Calculated properties

With harmonic transition-state theory on r²SCAN+rVV10//rev-vdW-DF2, we obtain for the decomposition of adsorbed SiClOC(CH3)(CHC(CH3)(O)) to adsorbed acetylacetonate and adsorbed SiCl on the silicon-terminated (011) face of RhSi in the MnP structure (indexed with b < a < c) (acac: acetylacetonate) (remark: the same calculation in rev-vdW-DF2 missed its lab check on barriers) a decadic logarithm of the forward rate coefficient in s⁻¹ at 200 °C of -1.6, a decadic logarithm of the forward rate coefficient in s⁻¹ at 300 °C of 1.2, a decadic logarithm of the forward rate coefficient in s⁻¹ at 400 °C of 3.3 and a log10 of the reverse rate coefficient in s⁻¹ per surface site at 300 °C, for unit coverages of the reacting species of 10.0.
Calculations on the dissociation step *CCC → *C2 + *C on the (100) facet of CoSi terminated by both Co and Si with harmonic transition-state theory on r²SCAN+rVV10//rev-vdW-DF2 (remark: the same calculation in rev-vdW-DF2 missed its lab check on barriers; the slab's lower magnetic state isn't used) yield a decadic logarithm of the forward rate coefficient in s⁻¹ at 200 °C of 0.0, a decadic logarithm of the forward rate coefficient in s⁻¹ at 300 °C of 2.3 and a decadic logarithm of the forward rate coefficient in s⁻¹ at 400 °C of 3.9.
With harmonic transition-state theory on RPBE//rev-vdW-DF2, we obtain for the reaction Ni(Cp)* → Ni* + (Cp)* on Ni/Si-terminated NiSi(111) a decadic logarithm of the forward rate coefficient in s⁻¹ at 200 °C of -0.3, a decadic logarithm of the forward rate coefficient in s⁻¹ at 300 °C of 2.0, a decadic logarithm of the forward rate coefficient in s⁻¹ at 400 °C of 3.6 and a log10 of the reverse rate coefficient in s⁻¹ per surface site at 300 °C, for unit coverages of the reacting species of 3.2.
Calculations on SiH3I* → SiH3* + I* on the Si-terminated tetragonal WSi2(112) surface with harmonic transition-state theory on optB88-vdW//rev-vdW-DF2 (remark: the same calculation in rev-vdW-DF2 missed its lab check on barriers) yield a decadic logarithm of the forward rate coefficient in s⁻¹ at 200 °C of 10.5, a decadic logarithm of the forward rate coefficient in s⁻¹ at 300 °C of 10.7, a decadic logarithm of the forward rate coefficient in s⁻¹ at 400 °C of 10.9, a log10 of the reverse rate coefficient in s⁻¹ per surface site at 300 °C, for unit coverages of the reacting species of -0.9 and a base-10 logarithm of the reactive sticking coefficient at 300 °C of -0.6.
With harmonic transition-state theory on optB88-vdW//rev-vdW-DF2, we obtain for the dissociation of adsorbed CH3OH into adsorbed CH3O and H on Ir(211) (remark: the same calculation in rev-vdW-DF2 missed its lab check on barriers) a decadic logarithm of the forward rate coefficient in s⁻¹ at 200 °C of 8.3, a decadic logarithm of the forward rate coefficient in s⁻¹ at 300 °C of 9.1, a decadic logarithm of the forward rate coefficient in s⁻¹ at 400 °C of 9.6, a log10 of the reverse rate coefficient in s⁻¹ per surface site at 300 °C, for unit coverages of the reacting species of 2.1 and a base-10 logarithm of the reactive sticking coefficient at 300 °C of -0.1.
With harmonic transition-state theory on optB88-vdW//rev-vdW-DF2, we obtain for the elementary step CH3NCN* + * → CH3N* + CN* on Si-terminated CoSi2(111) (remark: the same calculation in rev-vdW-DF2 missed its lab check on barriers) a decadic logarithm of the forward rate coefficient in s⁻¹ at 200 °C of 4.1, a decadic logarithm of the forward rate coefficient in s⁻¹ at 300 °C of 5.5, a decadic logarithm of the forward rate coefficient in s⁻¹ at 400 °C of 6.5 and a log10 of the reverse rate coefficient in s⁻¹ per surface site at 300 °C, for unit coverages of the reacting species of 8.1.
Calculations on the surface reaction SiF4(ads) → SiF3(ads) + F(ads) on C49-TiSi2(021) with Si termination (lattice parameters a < c < b) with harmonic transition-state theory on optB88-vdW//rev-vdW-DF2 (remark: the same calculation in rev-vdW-DF2 missed its lab check on barriers; DFT didn't follow the whole path) yield a decadic logarithm of the forward rate coefficient in s⁻¹ at 200 °C of 7.0, a decadic logarithm of the forward rate coefficient in s⁻¹ at 300 °C of 7.8, a decadic logarithm of the forward rate coefficient in s⁻¹ at 400 °C of 8.3, a log10 of the reverse rate coefficient in s⁻¹ per surface site at 300 °C, for unit coverages of the reacting species of 4.5 and a base-10 logarithm of the reactive sticking coefficient at 300 °C of -5.0.
With harmonic transition-state theory on r²SCAN+rVV10//rev-vdW-DF2, we obtain for CH3CCH* decomposition to CH3CC* + H* over Mo/N-terminated β-Mo2N(001) (remark: the same calculation in rev-vdW-DF2 missed its lab check on barriers) a decadic logarithm of the forward rate coefficient in s⁻¹ at 200 °C of 9.5, a decadic logarithm of the forward rate coefficient in s⁻¹ at 300 °C of 10.3, a decadic logarithm of the forward rate coefficient in s⁻¹ at 400 °C of 10.8, a log10 of the reverse rate coefficient in s⁻¹ per surface site at 300 °C, for unit coverages of the reacting species of 8.3 and a base-10 logarithm of the reactive sticking coefficient at 300 °C of 0.0.
Calculations on the splitting of surface-bound CH3OH into surface-bound CH2OH and one H adatom on Ru(10-15) with C6H5C2H5 preadsorbed at an areal density of 1.8 nm⁻² (1.69 nm² cell, PhEt: ethylbenzene) with harmonic transition-state theory on RPBE//rev-vdW-DF2 (remark: the reactant is unbound in this method, so this means little) yield a decadic logarithm of the forward rate coefficient in s⁻¹ at 200 °C of 6.0, a decadic logarithm of the forward rate coefficient in s⁻¹ at 300 °C of 7.0 and a decadic logarithm of the forward rate coefficient in s⁻¹ at 400 °C of 7.8.
Calculations on the reaction CNH* → NH* + C* on Al/Ir-terminated IrAl(110) with harmonic transition-state theory on r²SCAN+rVV10//rev-vdW-DF2 (remark: the same calculation in rev-vdW-DF2 missed its lab check on barriers) yield a decadic logarithm of the forward rate coefficient in s⁻¹ at 200 °C of -10.0, a decadic logarithm of the forward rate coefficient in s⁻¹ at 300 °C of -6.3, a decadic logarithm of the forward rate coefficient in s⁻¹ at 400 °C of -3.7 and a log10 of the reverse rate coefficient in s⁻¹ per surface site at 300 °C, for unit coverages of the reacting species of 2.0.
Calculations on BF* dissociation to B* and F* on the Rh(211) surface with harmonic transition-state theory on RPBE//rev-vdW-DF2 yield a decadic logarithm of the forward rate coefficient in s⁻¹ at 200 °C of -4.8, a decadic logarithm of the forward rate coefficient in s⁻¹ at 300 °C of -1.7, a decadic logarithm of the forward rate coefficient in s⁻¹ at 400 °C of 0.5 and a log10 of the reverse rate coefficient in s⁻¹ per surface site at 300 °C, for unit coverages of the reacting species of 5.6.
Calculations on the dissociation of adsorbed AlH2 into adsorbed AlH and H on Pt(111) with harmonic transition-state theory on RPBE//rev-vdW-DF2 (remark: a bond is so stretched that an adsorbate may be little more than its pieces) yield a decadic logarithm of the forward rate coefficient in s⁻¹ at 200 °C of 12.6, a decadic logarithm of the forward rate coefficient in s⁻¹ at 300 °C of 12.6 and a decadic logarithm of the forward rate coefficient in s⁻¹ at 400 °C of 12.7.
With harmonic transition-state theory on rev-vdW-DF2, we obtain for the reaction Ti(N(CH3)2)2Cl* → Ti(N(CH3)2)2* + Cl* on N/Ti-terminated TiN(100) (remark: this method missed its lab check on barriers) a decadic logarithm of the forward rate coefficient in s⁻¹ at 200 °C of 2.2, a decadic logarithm of the forward rate coefficient in s⁻¹ at 300 °C of 4.1, a decadic logarithm of the forward rate coefficient in s⁻¹ at 400 °C of 5.4 and a log10 of the reverse rate coefficient in s⁻¹ per surface site at 300 °C, for unit coverages of the reacting species of 9.9.
With harmonic transition-state theory on optB88-vdW//rev-vdW-DF2, we obtain for the reaction Al(dmap)I* → AlI* + dmap* on Al-terminated θ-CuAl2(001) (dmap: 1-dimethylamino-2-propoxide) (remark: the same calculation in rev-vdW-DF2 missed its lab check on barriers; DFT didn't follow the whole path) a decadic logarithm of the forward rate coefficient in s⁻¹ at 200 °C of -0.1, a decadic logarithm of the forward rate coefficient in s⁻¹ at 300 °C of 2.2, a decadic logarithm of the forward rate coefficient in s⁻¹ at 400 °C of 3.8 and a log10 of the reverse rate coefficient in s⁻¹ per surface site at 300 °C, for unit coverages of the reacting species of 5.1.
Calculations on the reaction Ta(NH2)F* + H* → Ta(NH2)* + HF* on N-terminated ε-TaN(10-11) with harmonic transition-state theory on rev-vdW-DF2 (remark: this method missed its lab check on barriers; freeing the products takes more than this barrier; a much lower path may exist; a reactant or product has no intact minimum) yield a base-10 logarithm of the per-site forward rate constant in s⁻¹ at 200 °C and unit coverages of -22.1, a base-10 logarithm of the per-site forward rate constant in s⁻¹ at 300 °C and unit coverages of -15.7 and a base-10 logarithm of the per-site forward rate constant in s⁻¹ at 400 °C and unit coverages of -11.2.
With harmonic transition-state theory on r²SCAN+rVV10//rev-vdW-DF2, we obtain for the elementary step Al(C2H5)3* → Al(C2H5)2* + C2H5* over the Al/Sc termination of Al3Sc(111) after deposition of 16.4 Al atoms per nm² (A = 1.16 nm²) (remark: the same calculation in rev-vdW-DF2 missed its lab check on clean surfaces' barriers; the surface itself rearranges; an adsorbed state may be short-lived; may be too fast, as any rise to the separated fragments isn't counted) a decadic logarithm of the forward rate coefficient in s⁻¹ at 200 °C of 11.1, a decadic logarithm of the forward rate coefficient in s⁻¹ at 300 °C of 11.4 and a decadic logarithm of the forward rate coefficient in s⁻¹ at 400 °C of 11.6.